short-circuited capacitor of tetragonal P4mm PbTiO₃ (001) between a SrO-terminated SrRuO₃(001) bottom electrode and an Au(001) top electrode, 17 cation planes thick, ending in TiO2, cubic perovskite SrRuO3 and fcc Au strained to fit the film, abrupt single-domain model, polarized away from the top interface, reached by spontaneous reversal from the opposite polarity, at the interface that the polarization points away from by r²SCAN+rVV10 (remark: not checked against measurements; the top electrode is strained by up to 5.7%) => number of contacts from film O to electrode Au, normalized by interface area 13.3 per nm², closest O(film)···Au(electrode) contact 2.31 Å, average O–Au contact length (O in the film, Au in the electrode) 2.31 Å, number of contacts from film Ti to electrode Au, normalized by interface area 26.6 per nm², closest Ti(film)···Au(electrode) contact 3.21 Å, average Ti–Au contact length (Ti in the film, Au in the electrode) 3.21 Å